{"compound": "the aqueous cleavage of the Si-O bond of Si(OSiH3)2F-OSiH3 (a cluster model of SiO2) by H2PO4⁻", "system": "3 further explicit waters, etchant at 1 mol/L, associative path", "method": "ωB97M-V/C-PCM//B3LYP-D4", "remark": "this method missed its lab check", "Gibbs energy of the reactant complex relative to the separated reactants (25 °C) [kJ/mol]": 36.8, "Gibbs energy of the intermediate relative to the separated reactants (adduct, 25 °C) [kJ/mol]": 19.2, "Gibbs energy of the second transition state relative to the separated reactants (Si-O breaks and H transfer, 25 °C) [kJ/mol]": 42.4, "Gibbs energy of the product complex relative to the separated reactants (25 °C) [kJ/mol]": 22.1}
{"compound": "the aqueous cleavage of the Si-O bond of SiH3-OSiH3 (a cluster model of hydrogen silsesquioxane) by water (helped by H3PO4)", "system": "3 further explicit waters, etchant at 1 mol/L, direct path with no adduct", "method": "PBE0-D3(BJ)/SMD//B3LYP-D4", "remark": "this method missed its lab check", "Gibbs energy of the reactant complex relative to the separated reactants (25 °C) [kJ/mol]": 25.5, "Gibbs energy of the transition state relative to the separated reactants (Si-O forms, Si-O breaks and 3 H transfers, 25 °C) [kJ/mol]": 70.1, "Gibbs energy of the product complex relative to the separated reactants (25 °C) [kJ/mol]": 27.3}